First-principles data

Fe2Ni3Si (space group R-3m) was studied in r2SCAN, where its maximum atomic magnetic moment μ_max equals 3.17 μ_B, its volume magnetization μ0M equals 1.26 T, its absolute value of the spin polarization at EF equals 29 % and its energy gain of the FM state over the most stable alternative spin configuration equals 62 meV per magnetic atom.